amorphous InGaZnO4, In atom (bonded to 6 O; 3.99 Å from the defect) at an O vacancy holding two H (charge 0; as two H on metals; the missing O was bonded to 3 In and 1 Zn; nearest metals In at 2.1 Å, In at 2.3 Å, Zn at 2.3 Å, In at 2.4 Å and Zn at 2.9 Å) | LAK on r2SCAN geometries (remark: such values missed their lab check, which had only other elements; a learned potential made the glass; includes a lasting rearrangement of the glass) | quadrupole coupling C_Q of ¹¹⁵In: -193 MHz